First-principles data

Within HSE, Ti on Si's site with added H near the interface of HfO2/SiO2 on Si0.75Ge0.25(001) strained to Si (3.2 Å into the Si0.75Ge0.25 from interface 1, the upper (001) face of Si0.75Ge0.25 against SiO2) (remark: one site in one model; not checked against measurements) is found to have a passivation reaction energy (negative if exothermic) exchanging atoms with H2 molecules (Fermi level at mid-gap of Si0.75Ge0.25) of 0.07 eV.
an interfacial N dangling bond backed by three Ga, with H added, in HfO2/GaN(0001) (1.3 Å inside GaN from interface 2, HfO2/GaN on the (000-1) N face) was studied in r²SCAN (remark: one site in one model; a lower structure may be missing; not checked against measurements), where its passivation reaction energy (negative if exothermic) exchanging atoms with H2 molecules (Fermi level at mid-gap of GaN) equals -1.65 eV.
B on Si's site with added H near the interface of pseudomorphic Si0.75Ge0.25 on Si(001) (located in Si0.75Ge0.25, interface 1 at a distance of 0.7 Å) was studied in HSE (remark: one site in one model; not checked against measurements), where its passivation reaction energy (negative if exothermic) exchanging atoms with H2 molecules (Fermi level at mid-gap of Si0.75Ge0.25) equals 0.68 eV.
an O vacancy with added H near the interface of SiO2 on the polar faces of 4H-SiC (model 3) (0.8 Å into the amorphous SiO2 from interface 1, the Si face, (0001), of 4H-SiC against SiO2) was studied in r²SCAN (remark: one site in one model; not checked against measurements), where its passivation reaction energy (negative if exothermic) exchanging atoms with H2 molecules (Fermi level at mid-gap of 4H-SiC) equals 0.74 eV.
Within r²SCAN, V_O with added H near the a-HfO2/a-SiO2 interface (1.5 Å from interface 1 on the amorphous SiO2 side) (remark: one site in one model; not checked against measurements) is found to have a passivation reaction energy (negative if exothermic) exchanging atoms with H2 molecules (Fermi level at mid-gap of amorphous HfO2) of -0.89 eV.
P on Si's site with added H near the interface of HfO2/SiO2 on Si(001) (d = 2.1 Å into Si, interface 1: upper Si(001)/SiO2) was studied in HSE (remark: one site in one model; includes a wider rearrangement of the stack; not checked against measurements), where its passivation reaction energy (negative if exothermic) exchanging atoms with H2 molecules (Fermi level at mid-gap of Si) equals -0.67 eV.
Within HISS, an O vacancy with added H near the interface of amorphous Al2O3 on amorphous SiO2 (1.7 Å into the amorphous SiO2 from interface 1) (remark: one site in one model; not checked against measurements) is found to have a passivation reaction energy (negative if exothermic) exchanging atoms with H2 molecules (Fermi level at mid-gap of amorphous Al2O3) of -1.57 eV.
V_Si with 3 H atoms added, near the interface of Si2N2O on Si(001) (Si side of interface 1, d = 3.5 Å) was studied in HSE (remark: one site in one model; a broken-symmetry spin state; an unsure charge correction; not checked against measurements), where its passivation reaction energy (negative if exothermic) exchanging atoms with H2 molecules (Fermi level at mid-gap of Si) equals -3.77 eV.
the oxygen vacancy with an added hydrogen atom near the interface of Al2O3 deposited on GaN(0001) (1.1 Å into amorphous Al2O3 from interface 1 (Ga face, (0001), of GaN)) was studied in HISS (remark: one site in one model; includes a wider rearrangement of the stack; a lower structure may be missing; not checked against measurements), where its passivation reaction energy (negative if exothermic) exchanging atoms with H2 molecules (Fermi level at mid-gap of GaN) equals -0.41 eV.
Within HSE06+D3(BJ), an O dangling bond (backed by two Al) with added H near the interface of amorphous Al2O3 on monolayer WSe2 (1.5 Å into the amorphous Al2O3 from interface 1) (remark: one site in one model; a lower structure may be missing; not checked against measurements) is found to have a passivation reaction energy (negative if exothermic) exchanging atoms with H2 molecules (Fermi level at mid-gap of monolayer WSe2) of -1.85 eV.
Within HSE, a vacancy on an As site with H incorporated, near the interface of Al2O3 on InAs(001) with In termination (2.0 Å inside InAs from interface 1, the cation-terminated top InAs (001) surface capped by Al2O3) (remark: one site in one model; includes a wider rearrangement of the stack; the defect moves or rebonds away from this site; its depth differs with its charge; not checked against measurements) is found to have a passivation reaction energy (negative if exothermic) exchanging atoms with H2 molecules (Fermi level at mid-gap of InAs) of 0.72 eV.
V_SiH_2 near the interface of amorphous SiO2 on amorphous InGaZnO4 (1.8 Å from interface 1 on the amorphous SiO2 side) was studied in HISS (remark: one site in one model; includes a wider rearrangement of the stack; not checked against measurements), where its passivation reaction energy (negative if exothermic) exchanging atoms with H2 molecules (Fermi level at mid-gap of amorphous InGaZnO4) equals -4.94 eV.
nitrogen on the oxygen site with added hydrogen near the interface of a-HfO2 on a-InGaZn4O7 (2.7 Å from interface 1 on the amorphous InGaZn4O7 side) was studied in HISS (remark: one site in one model; includes a wider rearrangement of the stack; an unsure charge correction; its depth differs with its charge; the passivant doesn't stay bonded at the defect; not checked against measurements), where its passivation reaction energy (negative if exothermic) exchanging atoms with H2 molecules (Fermi level at mid-gap of amorphous InGaZn4O7) equals -2.49 eV.
a V_O–2H complex near the SiO2/GaN(1-100) interface (0.7 Å from interface 1 on the amorphous SiO2 side) was studied in HISS (remark: one site in one model; includes a wider rearrangement of the stack; not checked against measurements), where its passivation reaction energy (negative if exothermic) exchanging atoms with H2 molecules (Fermi level at mid-gap of GaN) equals -1.20 eV.
Within HSE, a complex of hydrogen with silicon-site phosphorus close to where HfO2 meets (001)-oriented Si (d = 3.1 Å into Si, interface 1: upper Si(001)/HfO2) (remark: one site in one model; its depth differs with its charge; not checked against measurements) is found to have a passivation reaction energy (negative if exothermic) exchanging atoms with H2 molecules (Fermi level at mid-gap of Si) of -0.48 eV.
Ti on Ga's site with added H near the interface of amorphous Al2O3 on β-Ga2O3(-201) (2.3 Å into β-Ga2O3 from interface 1) was studied in HISS (remark: one site in one model; its depth differs with its charge; not checked against measurements), where its passivation reaction energy (negative if exothermic) exchanging atoms with H2 molecules (Fermi level at mid-gap of β-Ga2O3) equals -1.02 eV.
the H-decorated V_O near the interface of amorphous Al2O3 on ZnO(11-20) (located in ZnO, interface 1 at a distance of 0.5 Å) was studied in HSE (remark: one site in one model; the passivant doesn't stay bonded at the defect; its depth differs with its charge; not checked against measurements), where its passivation reaction energy (negative if exothermic) exchanging atoms with H2 molecules (Fermi level at mid-gap of ZnO) equals -1.62 eV.
Within HISS, a two-Si-coordinated N dangling bond with extra H near the interface of Si3N4 and the polar faces of Al0.25Ga0.75N (4.6 Å into amorphous Si3N4 from interface 2 (N face, (000-1), of Al0.25Ga0.75N)) (remark: one site in one model; a lower structure may be missing; not checked against measurements) is found to have a passivation reaction energy (negative if exothermic) exchanging atoms with H2 molecules (Fermi level at mid-gap of Al0.25Ga0.75N) of -2.26 eV.
an O vacancy plus H close to the interface between orthorhombic-phase Hf0.5Zr0.5O2(100) and amorphous SiO2 (in o-Hf0.5Zr0.5O2, 0.3 Å away from interface 2) was studied in r²SCAN (remark: one site in one model; the defect moves or rebonds away from this site; the passivant doesn't stay bonded at the defect; includes a wider rearrangement of the stack; its depth differs with its charge; not checked against measurements), where its passivation reaction energy (negative if exothermic) exchanging atoms with H2 molecules (Fermi level at mid-gap of orthorhombic Hf0.5Zr0.5O2) equals 0.07 eV.
Within HSE, C on As's site with added H near the interface of Al2O3 on As-terminated In0.5Ga0.5As(001) (3.8 Å deep in In0.5Ga0.5As, interface 1, top As-terminated In0.5Ga0.5As(001)/Al2O3 interface) (remark: one site in one model; not checked against measurements) is found to have a passivation reaction energy (negative if exothermic) exchanging atoms with H2 molecules (Fermi level at mid-gap of In0.5Ga0.5As) of -0.88 eV.
Within r²SCAN, a vacant In site with 2 hydrogen atoms introduced, located close to where amorphous Al2O3 meets the (001) face of bixbyite In2O3 (in the bixbyite In2O3 region, d = 3.7 Å from interface 1) (remark: one site in one model; not checked against measurements) is found to have a passivation reaction energy (negative if exothermic) exchanging atoms with H2 molecules (Fermi level at mid-gap of bixbyite In2O3) of -5.60 eV.
Pt_Si associated with H near the interface between SiO2 and Si(001), model 3 (Si side of interface 1, d = 3.4 Å) was studied in HSE (remark: one site in one model; not checked against measurements), where its passivation reaction energy (negative if exothermic) exchanging atoms with H2 molecules (Fermi level at mid-gap of Si) equals -0.03 eV.
Within HSE, an N vacancy complexed with added hydrogen near the interface of a Si3N4 film with its Si(001) substrate (0.3 Å from interface 1 on the amorphous Si3N4 side) (remark: one site in one model; the defect moves or rebonds away from this site; the passivant doesn't stay bonded at the defect; includes a wider rearrangement of the stack; not checked against measurements) is found to have a passivation reaction energy (negative if exothermic) exchanging atoms with H2 molecules (Fermi level at mid-gap of Si) of 0.44 eV.